Computed values

- Pb6Se7Sn (R-3, No. 148): DFT-PBE bulk modulus 47 GPa
- Al2Co2Ti (I4/mmm, No. 139): EAM (force field) bulk modulus 100 GPa
- AlGaPSb (P3m1, No. 156): DFT-PBEsol bulk modulus 62 GPa
- RhAl (R-3m), on the lattice of CoAl: DFT-PBEsol bulk modulus 352 GPa
- K2Ge2PSb (P3m1): DFT-PBE bulk modulus 29 GPa
- AsGa4PSb2 (Ama2, No. 40): MACE-MPA-0 (machine-learned potential) bulk modulus 56 GPa
- CuPt-ordered In0.5Ga0.5Sb (R3m, No. 160): PBE+D3(BJ) bulk modulus 44 GPa
- N2VW (P-3m1, No. 164): MACE-MPA-0 (machine-learned potential) bulk modulus 380 GPa
- HfMoN2 (P-6m2, No. 187): PET-OMAD-S (machine-learned potential) bulk modulus 285 GPa
- As3ClMgZr2 (P4/mmm, No. 123): DFT-r2SCAN bulk modulus 86 GPa
- Ba2ZrPbO6 (Fm-3m): optB88-vdW bulk modulus 133 GPa
- Pt (Fm-3m): DFT (LDA) bulk modulus 312 GPa [expt.: bulk modulus = 278.3 GPa (fcc)]
- Sn (Pm-3m): DFT (LDA) bulk modulus 57 GPa [expt.: Sn (β, I41/amd): bulk modulus = 58 GPa]
- Cl3Mn2N3Y2 (P-6m2, No. 187): PET-OMat-S (machine-learned potential) bulk modulus 49 GPa
- Ag3Bi (Pm-3m, No. 221): DFT-PBE bulk modulus 73 GPa
- La3SiI5 (P-1): PET-OMAD-S (machine-learned potential) bulk modulus 12 GPa